[DFT-r2SCAN] triclinic AgF11NaZr2 (space group #2): enthalpy of formation = -3.36 eV/atom
[r2SCAN+rVV10] orthorhombic As2K2Pt (space group #65): total magnetic moment per atom = 0.06 μB per atom
[r2SCAN+rVV10] Y3BiSe6 (space group Pm): total magnetic moment per atom = 0.00 μB per atom
[DFT-r2SCAN] tetragonal MgMoNa2O5 (space group #129): total magnetic moment per atom = 0.00 μB per atom
[DFT-r2SCAN] tetragonal GdMnSi (space group #129): volume per atom = 19.6 Å^3/atom
[DFT-PBE] monoclinic lanthanum oxyselenide (space group #11): enthalpy of formation = -3.09 eV/atom
[r2SCAN+rVV10] Ra3BiO3Br3 (space group Pnma): density = 6.70 g/cm3, formation energy with respect to competing phases = 8 meV per atom, atomization energy per atom = 4.46 eV/atom
[DFT-r2SCAN] tetragonal Co2Ta3 (space group #127): volume per atom = 15.0 Å^3/atom
[r2SCAN+U] rhombohedral F3LiNi (space group #148): volume per atom = 10.3 Å^3/atom
[DFT-HSE06] tetragonal cesium perchlorate (space group #137): theoretical lowest direct bandgap = 7.64 eV
[DFT-r2SCAN] tetragonal Ag4IrO4 (space group #97): density = 8.80 g/cm3, formation energy with respect to competing phases = 145 meV per atom, atomization energy per atom = 3.60 eV/atom, electronic DOS g(E_F) = 0.17 per eV per atom
[DFT-r2SCAN] hexagonal Ir2RhSn3Y3 (space group #189), treated as non-magnetic: G = 51 GPa, tensile modulus = 134 GPa
[LAK] Be2Si (space group Fm-3m): density = 2.08 g/cm3, electronic DOS g(E_F) = 0.115 per eV per atom
[PBEsol, fully quasi-harmonic] rhombohedral MgO3Pt (space group #148): fully quasi-harmonic average linear thermal expansivity at 300 K using the PBEsol functional = 6.8 ×10⁻⁶ K⁻¹
[DFT-r2SCAN] orthorhombic Ge2ScY (space group #38): G = 60 GPa, tensile modulus = 147 GPa
[DFT-r2SCAN] orthorhombic GeLa2Na2Sn (space group #25): enthalpy of formation = -0.59 eV/atom
[DFT-r2SCAN] tetragonal F6NaScZn (space group #102): total magnetic moment per atom = 0.00 μB per atom
[DFT-r2SCAN] tetragonal As2EuNi2 (space group #139): K_0 = 87 GPa
[DFT-HSE06] monoclinic Ba(OH)Cl·H2O (space group #11): theoretical VBM–CBM gap = 5.79 eV
[DFT-r2SCAN] tetragonal Be5Ga2Te8 (space group #119): volume per atom = 25.5 Å^3/atom
[DFT-HSE06] hexagonal gallium monoxide (space group #194): theoretical lowest direct bandgap = 2.78 eV, density = 5.17 g/cm3
[r2SCAN+U] rhombohedral CoFe2MnO6 (space group #146): formation energy with respect to competing phases = 16 meV per atom
[DFT-r2SCAN] tetragonal Ir2Ti5V (space group #115): volume per atom = 15.3 Å^3/atom
[DFT-PBE] tetragonal cesium lithium tungstate (space group #82): volume per atom = 22.8 Å^3/atom